Formula & Space group & Case & Theory & Result \\
\hline
Pd2Bi & Cmc21 & - & r²SCAN+SOC & near-Fermi-level density of states (DOS, window half-width ≈ 0.4 eV) 0.353 states/eV per atom \\
AlGa$_3$N$_3$P & Pm, #6 & - & r2SCAN & lattice parameter along the a axis 5.426 Å; unit-cell parameter b 3.321 Å; c lattice constant 5.804 Å \\
Ca$_2$NCl(11-20) surface & P6$_3$/mmc, #194 & film 7.2 angstroms in thickness & HISS & electron affinity (EA) 1.4 eV \\
Ga$_6$Hf$_{10}$N & P-31m, #162 & - & r2SCAN & volume 18 A^3/atom \\